Simulation summary

DFT-r2SCAN predicts that orthorhombic Ge2 Li1 N3 (Cmc2$_{1}$) has a conduction band edge slope dE_c/dT at 300 K with fixed lattice parameters of -0.25 meV/K, a fixed-lattice zero-point renormalisation of the conduction band edge of -137 meV and an electron–phonon renormalisation of the conduction band minimum at 300 K with fixed lattice parameters of -177 meV.

r2SCAN+rVV10 predicts that monoclinic yttrium sesquichloride (C2/m) (at T = 600 K) has a lattice contribution to the thermal conductivity along a within one grain of size 100 nm of 0.93 W m-1 K-1, a phonon thermal conductivity in the b direction inside one 100 nm grain of 2.5 W m-1 K-1 and an intragranular κ$_{lat}$ along the c axis (grain size 100 nm) of 1.1 W m-1 K-1.